First-principles data

Task: estimate the PET-OMat-S (machine-learned potential) result for HfAlNbN3 (P3m1).
Answer: G_Hill 130.6 GPa, isotropic Young's modulus in the Voigt–Reuss–Hill (VRH) scheme 333.6 GPa, C11 399.0 GPa, C12 173.2 GPa, C13 166.6 GPa and C33 432.6 GPa

Task: estimate the optB88-vdW result for Rh2AgGe (Fm-3m).
Answer: DOS near EF (about ±0.4 eV) 0.507 states/eV per atom

In the lab, CeSF (P4/nmm) shows a refractive index of 2.03 (tetragonal, PbFCl type, least principal value, immersion).
Task: estimate the mTASK result for CeSF (P4/nmm).
Answer: reflectance R at λ = 589 nm 13.41 %, RI at 589 nm 2.155, k at 589 nm 0.039, RI at 193 nm 2.433 and k at 193 nm 0.570

Q: What does DFT (PBEsol) give for Co2Ru2GeSi (P4mm) (lattice parameters set to Co2Ni2GeSi values)?
A: The average nearest-neighbour interatomic distance is 2.259 Å and the ⟨d⟩ from the Ru site to its 12 NNs is 2.478 Å.